Calculated properties

Calculations on the YScInN<sub>3</sub> (010) surface (space group Imm2) (thickness t = 4.7 Å) with PBEsol yield an ionization potential of 3.7 eV.
Calculations on a nanosheet of 2H-WTe<sub>2</sub> (4-layer) with HSE06@PBE yield an ionization potential of 4.7 eV.
Calculations on the CaFCl (11-20) surface (space group P6<sub>3</sub>/mmc) (thickness t = 5.9 Å) with PBE+D3(BJ) yield an ionization potential of 6.7 eV.
With PBE, we obtain for the (11-20) surface of Al2PSb (space group R3m) (16.6 Å film) an ionization potential of 4.7 eV.